First-principles data

LiY7Ni7TiF40 (P1, #1) | DFT-HSE06 | V/N: 14 Å^3/atom
HfTe (P-6m2, #187) | DFT-r2SCAN | V/N: 23 Å^3/atom
Ag2MgO2 (P-3m1, #164) | DFT-r2SCAN | V/N: 14 Å^3/atom
Co5PtAu6O12 (P-31m, #162) | r2SCAN+U | V/N: 12 Å^3/atom